Simulation summary

tetragonal Hf2O8SnZr in #111 | DFT (r2SCAN) | formation energy: -3.3 eV per atom
monoclinic AgO7ScV2 in #5 | hybrid DFT (HSE06) | formation energy: -2.5 eV per atom
Ni2W2Si3Ge in P4mm | AM05 | formation energy: -0.1 eV per atom
hexagonal Ag3AuInNi in #187 | TM | formation energy: 0.0 eV per atom
trigonal Cu4Ru3Ta3 in #156 | DFT (r2SCAN) | formation energy: 0.3 eV per atom
trigonal Br6CdCrTl in #149 | rSCAN (remark: doubtful: it includes the strain energy of another functional's geometry) | formation energy: -1.1 eV per atom
tetragonal ErGa5Ni in #123 | SevenNet-0 (machine-learned potential) | formation energy: -0.5 eV per atom
monoclinic Al4CuRh in #12 | MS2 (remark: doubtful: it includes the strain energy of another functional's geometry) | formation energy: -0.4 eV per atom
monoclinic Fe2O7V2 in #15 | DFT (PBEsol) (remark: doubtful: it includes the strain energy of another functional's geometry) | formation energy: -2.0 eV per atom
LaRhAuGa2 in P4/nmm | optPBE-vdW | formation energy: -0.7 eV per atom
orthorhombic GeMnO8Sb2 in #65 | r2SCAN+rVV10 (remark: not the ground state) | formation energy: -1.7 eV per atom
4Hc-tantalum diselenide in #186 | r2SCAN+D3(BJ) | formation energy: -0.9 eV per atom
tetragonal LuPd4 in #87 | DFT (r2SCAN) | formation energy: -0.7 eV per atom
orthorhombic CdPbSn2Te4 in #74 | AM05 (remark: doubtful: it includes the strain energy of another functional's geometry) | formation energy: -0.3 eV per atom
orthorhombic ReS6Se2Ta3 in #44 | r2SCAN+D3(BJ) (remark: doubtful: it includes the strain energy of another functional's geometry) | formation energy: -1.0 eV per atom
B6NP5 in Pmm2 | DFT (PBEsol) | formation energy: -0.4 eV per atom
Li2Sn3PbTe6 in C2/m | DFT (PBEsol) | formation energy: -0.4 eV per atom
orthorhombic ordered Cd0.5Zn0.5CuO2 in #65 | DFT-LDA | formation energy: -1.2 eV per atom
orthorhombic AuOTeY in #67 | hybrid DFT (HSE06) | formation energy: -2.0 eV per atom
tetragonal Hg2MgPb2Se5 in #119 | DFT (r2SCAN) | formation energy: -0.5 eV per atom
hexagonal Al2GaLa2Sn in #187, P-6m2 order with 62% unlike pairs | DFT (r2SCAN) | formation energy: -0.7 eV per atom
tetragonal Ag8In in #139 | DFT (PBEsol) | formation energy: 0.0 eV per atom
tetragonal AlAu2Ti2Tl in #115 | DFT (PBEsol) | formation energy: -0.3 eV per atom
tetragonal Ag3AuIn8 in #87 | PET-MAD-S 1.6 (machine-learned potential) | formation energy: -0.1 eV per atom
rhombohedral Cs2O8Se2Sr in #166 | SevenNet-l3i5 (machine-learned potential) | formation energy: -1.5 eV per atom
tetragonal Hf3Sb2Sc in #115 | PET-OMat-S (machine-learned potential) | formation energy: -0.4 eV per atom
orthorhombic FeNi4Pt in #47 | DFT (PBEsol) | formation energy: -0.1 eV per atom
Sb3Se4 in R-3m | rev-vdW-DF2 | formation energy: -0.2 eV per atom
Pb3ZnSTe3 in R3m | DFT-LDA | formation energy: -0.2 eV per atom
Ba2SrGaO in P4/mmm | MS-PBEl | formation energy: -1.1 eV per atom
FrCrS2 in R-3m | DFT (PBEsol) | formation energy: -0.8 eV per atom
Be4OsGe in F-43m | DFT (r2SCAN) | formation energy: -0.2 eV per atom